According to PBEsol, Rh$_3$W (Pmmn) has an elastic Debye temperature θ$_D$ of 449.7 K.
At the PBEsol level, MoVO$_5$ (Cm) shows an elastic Debye temperature θ$_D$ of 512.4 K.
According to SevenNet-0 (machine-learned potential), VNb$_3$O$_8$ (C2/m) has an elastic Debye temperature θ$_D$ of 310.4 K.
At the r2SCAN level, CdGaBiTe (Cm) shows an elastic Debye temperature θ$_D$ of 177.8 K.